Calculated properties

## pristine W(110) compared to a-SiO₂ with a surface OH density of 4.1 per nm², initial uptake of tetrakis(ethylmethylamido)hafnium after the inhibitor aniline (100 Pa; a layer with a one-molecule gap in each cell wherever it stays), precursor pressure at the surface 10 Pa
transition-state theory on rev-vdW-DF2//r2SCAN+rVV10 (no better than guessing on published processes) results
remark: this method missed its lab check on sticking probabilities; first steps on ideal surfaces, not a film's selectivity; one patch of a glass that a learned potential made; the slab has a lower form; this approach missed its lab check on selectivity; uptake on SiO2 may be too high; uptake on W(110) may be too high
log10 of the uptake rate ratio of W(110) to SiO₂ at 150 °C: 0.0
log10 of the uptake rate ratio of W(110) to SiO₂ at 250 °C: 0.0
log10 of the uptake rate ratio of W(110) to SiO₂ at 350 °C: -0.3